compound  symmetry  case  method  result  experimental value
spinel CdAl2O4  Fd-3m  -  the study of doping limits (r2SCAN, against HSE06's band edges)  p-type doping limit above the VBM 2.48 eV; n-type pinning energy below the CBM 0.94 eV  -
MoZr₄Ge₃  No. 140  (111) surface plane  r2SCAN  E_vac − EF 3.92 eV  -
SnPbBe₂₂Cu₂₀Ni₄  No. 99  -  r2SCAN  E_f -0.13 eV per atom  -
ScHf4Ti4N11  P-1  -  r2SCAN  net magnetic moment μ 0.00 Bohr magnetons per atom  -
Cd₃AgCa₂As₄  No. 187  -  r2SCAN  mass density 5.55 g cm⁻³; energy relative to competing phases 89 meV atom⁻¹; cohesion energy 2.78 eV per atom; N(EF) 0.30 per eV per atom  -
LiMg2InO4  I4/mmm  -  QSGW  calculated electronic band gap 6.43 eV  -
ordered Hg₀.₀₆₂₅Cd₀.₉₃₇₅GeN₂  No. 1  -  r2SCANh  net magnetic moment μ 0.00 Bohr magnetons per atom  -
Cu₂GeS₃  No. 44  -  r2SCAN  E_f -0.41 eV per atom  Cu2GeS3 (Cc): formation enthalpy = -0.3691 eV/atom (298 K, EMF)
Sn₂Ni₃Si₂  No. 11  (001) surface plane, slab: large  RPBE  E_ads(H) from RPBE 0.30 eV  -
Li3Zn4GaAl2Si10S10  Cm  -  r2SCAN+rVV10  volume per atom 19.8 Å3/atom  -
LuGaF6  R-3  (10-14) surface  r2SCAN  γ_surf 0.93 J/m2  -
Mo₃TiC₃  No. 51  (001) surface plane  RPBE  E_ads(H) from RPBE -0.02 eV; RPBE Ead(OH) -0.15 eV; RPBE adsorption energy of H relative to that of OH 0.13 eV  -